formula	symmetry	method	cohesive energy per volume by AFQMC [eV/Å³]
layered perovskite strontium orthotitanate	-	derived from r²SCAN and from AFQMC on cohesion (with the RPA's size correction)	0.441
zinc metagermanate ilmenite	-	derived from r²SCAN and from AFQMC on cohesion (with the RPA's size correction)	0.461
trigonal MgBe2N2	P-3m1	derived from r²SCAN and from AFQMC on cohesion (with the RPA's size correction)	0.647